AIREBO (force field) gives diamond (C) (biaxial ε∥ = -1.6%, (001) plane) a total energy per atom referenced to zero strain of 11.29 meV per atom and a half-trace of the in-plane stress tensor (compression negative) of -20.66 GPa. SevenNet-l3i5 (machine-learned potential) predicts that B3 AlAs (+3% [110] uniaxial strain) has a total energy per atom referenced to zero strain of 5.439 meV per atom and a uniaxial normal stress (compression negative) of 2.474 GPa.